DFT results

At the DFT (PBEsol) level, D022 TaPd$_{3}$ (space group I4/mmm, no. 139) (remark: not checked against measurements) shows an aa component of the squared intraband plasma frequency, (ħω_p,aa)² of 21.8 eV² and a squared Drude plasma frequency (ħω_p)² along c of 16.3 eV².